{"compound": "RuOF₄* + Zn* → RuOF₃* + ZnF* on Ru(0001) predosed to 15.7 Zn per nm²", "system": "slab area 1.02 × 10⁻¹⁴ cm² per cell", "method": "harmonic transition-state theory on RPBE//rev-vdW-DF2", "remark": "an adsorbed state may be short-lived; the path may rise further; the barrier may be too low, as DFT didn't follow the whole path; a lower minimum lies just before the saddle; only an estimate, as no saddle converged; may be too fast, as any rise to the separated fragments isn't counted", "log10 of the forward rate constant in s⁻¹ (200 °C, per site at unit coverages)": 10.7, "log10 of the forward rate constant in s⁻¹ (300 °C, per site at unit coverages)": 10.9, "log10 of the forward rate constant in s⁻¹ (400 °C, per site at unit coverages)": 11.1}